DFT results

## orthorhombic MoO$_{3}$ in Pna2$_{1}$, (110) facet, terminated by a half-occupied layer of O over a half-occupied layer of O and Mo$_{2}$O$_{3}$, from the bulk band edges
r2SCAN meta-GGA results
EA: 5.88 eV
measured: MoO3 (Pnma): electron affinity 6.4 eV

## Pr6RuBr10 in P-1, (010) surface, ending in Br over Br and Pr, from the bulk band edges
r2SCAN+rVV10 results
remark: 4f levels left out
EA: 3.65 eV

## Ca3AlP3 in Pnma, (100) surface, ending in P over Ca, from the bulk band edges
r2SCAN meta-GGA results
EA: 2.33 eV

## LuWO4Cl in P-1, (001) surface, ending in O over W, from the bulk band edges
r2SCAN meta-GGA results
EA: 4.71 eV